r2SCAN run on CaCoRhB2 in I-4m2 finished: K0 = 101 GPa
r2SCAN run on La3Al2Sn4 in C2/m finished: K0 = 58 GPa
r2SCAN run on Mg2Rh5GaB2 in P4/mbm finished: K0 = 200 GPa
r2SCAN run on Cs3Sb2(NO3)3F6 in C2/c finished: K0 = 15 GPa
r2SCAN run on NbCo3 in R-3m finished: K0 = 238 GPa
r2SCAN run on BaScPuO6 in P-31c finished: K0 = 81 GPa
r2SCAN+rVV10 run on BaPdZnSb2 in P4/nmm finished: K0 = 67 GPa
r2SCAN run on ScCoRhIn in F-43m finished: K0 = 132 GPa
r2SCAN run on SrNi4In2 in I4/mcm finished: K0 = 86 GPa
r2SCAN run on Y4SnPS2 in P2/m finished: K0 = 78 GPa
r2SCAN run on ScZr2NbC4 in P2/m finished: K0 = 233 GPa
r2SCAN run on AuInO2 in P6_3/mmc finished: K0 = 140 GPa